First-principles data

Within DFT-HSE06, the (10-10) Mg3N2 surface in P63/mmc, #194 (film thickness 6.0 Å) is found to have a surface formation energy of 1.33 J/m^2.

the (110) Pd3Te2 surface in Cmcm, #63 (film thickness 11.1 Å) was studied in DFT-r2SCAN, where its surface formation energy equals 0.70 J/m^2.

The (010) surface of MgLa2Pt2Al3 in Cm (6.5 Å film) was studied in DFT-PBEsol, where its surface formation energy equals 1.34 J/m^2.

the (100) SrCaZnAs2 surface in Cmc21, #36 (film thickness 8.5 Å) was studied in PET-MAD-S 1.6 (machine-learned potential), where its surface formation energy equals 1.01 J/m^2.

the (010) AlCu surface in P21/m, #11 (film thickness 11.9 Å) was studied in DFT-r2SCAN, where its surface formation energy equals 1.46 J/m^2.

The (010) surface of Ag3Zn2F8 in C2/m (9.6 Å film) was studied in DFT-PBEsol, where its surface formation energy equals 0.32 J/m^2.

Within DFT-HSE06, the (110) Fe5Pt4Ni surface in Pmmm, #47 (film thickness 8.6 Å) (remark: doubtful: it includes the strain energy of another functional's geometry) is found to have a surface formation energy of 1.73 J/m^2.

Within r2SCAN+D3(BJ), the (10-10) α-UO3 surface in P-3m1, #164 (film thickness 13.0 Å) is found to have a surface formation energy of 0.89 J/m^2.